Calculated properties

compound & space group & theory & ΔH_f [eV per atom] \\
\hline
CrW₄ & R-3m & PET-OMat-S (machine-learned potential) & 0.06 \\
AgCuPdSn & Pmn2₁ & PET-MAD-S 1.6 (machine-learned potential) & -0.12 \\